Computed values

Task: estimate the HSE06+D3 result for AuCsTe [Pmma, orthorhombic].
Answer: magnetization M 0.00 μ_B/atom

Q: What does DFT-r2SCAN give for LaBi2O4Cl [P4/mmm]?
A: The magnetization M is 0.00 μ_B/atom.

Task: estimate the DFT-r2SCAN result for geikielite (TiMgO3).
Answer: magnetization M 0.00 μ_B/atom

Q: What does DFT-HSE06 give for Na2Te2 [P6_3/mmc, hexagonal]?
A: The magnetization M is 0.00 μ_B/atom.

Q: What does DFT-r2SCAN give for AlMnY [Imma, orthorhombic]?
A: The magnetization M is 0.00 μ_B/atom.

Task: estimate the DFT-r2SCAN result for CeSrKSbO6 [F-43m, cubic].
Answer: magnetization M 0.00 μ_B/atom

Q: What does r²SCAN+rVV10 give for Ba3SnN [P63/mmc]?
A: The magnetization M is 0.16 μ_B/atom.

Q: What does DFT-r2SCAN give for B20-type MnGe?
A: The magnetization M is 0.00 μ_B/atom.
Experiment gives it a saturation moment per atom of 0.95 μB (B20, in a saturating field, 5 K, approximate; field-induced technical saturation above about 13 T, helimagnet, magnetization curves).

Task: estimate the r²SCANh result for Sr4Ge3O10 [Cmce, orthorhombic].
Answer: magnetization M 0.00 μ_B/atom

Task: estimate the r²SCAN+rVV10 result for Bi6PbTe10 [R-3m, rhombohedral].
Answer: magnetization M 0.00 μ_B/atom

Task: estimate the r²SCAN+rVV10 result for zinc-blende BeS [F-43m].
Answer: magnetization M 0.00 μ_B/atom

Task: estimate the DFT-r2SCAN result for L1₁-ordered CuPt.
Answer: magnetization M 0.00 μ_B/atom

Task: estimate the r²SCAN+rVV10 result for Hf2CN4 [P-3m1, trigonal].
Answer: magnetization M 0.00 μ_B/atom

Q: What does r²SCAN+rVV10 give for Al2MgSe2S2 [R-3m, rhombohedral]?
A: The magnetization M is 0.00 μ_B/atom.

Task: estimate the DFT-r2SCAN result for IrCrO4 [Cmmm, orthorhombic] (remark: the magnetic order is undecided).
Answer: magnetization M 0.23 μ_B/atom

Q: What does r²SCAN+rVV10 give for Li2Cs3Cl5 [Imm2, orthorhombic]?
A: The magnetization M is 0.00 μ_B/atom.

Task: estimate the DFT-HSE06 result for FeWO4 [P-1].
Answer: magnetization M 0.00 μ_B/atom

Q: What does r²SCAN+rVV10 give for ZnCd2Se3 [Imm2, orthorhombic]?
A: The magnetization M is 0.00 μ_B/atom.

Task: estimate the r²SCAN+rVV10 result for SnGa2GeSe6 [Fdd2, orthorhombic].
Answer: magnetization M 0.00 μ_B/atom

Task: estimate the DFT-r2SCAN result for PtVO4 [I41md].
Answer: magnetization M 0.00 μ_B/atom

Task: estimate the r²SCAN+rVV10 result for Bi2AgNi [P-3m1, trigonal].
Answer: magnetization M 0.00 μ_B/atom

Q: What does DFT-r2SCAN give for RhCa [Pm-3m, cubic]?
A: The magnetization M is 0.00 μ_B/atom.

Task: estimate the DFT-r2SCAN result for Ir2Y3Si3 [Cmcm, orthorhombic].
Answer: magnetization M 0.00 μ_B/atom

Q: What does rev-vdW-DF2 give for Sn5Te6 [R-3m, rhombohedral]?
A: The magnetization M is 0.00 μ_B/atom.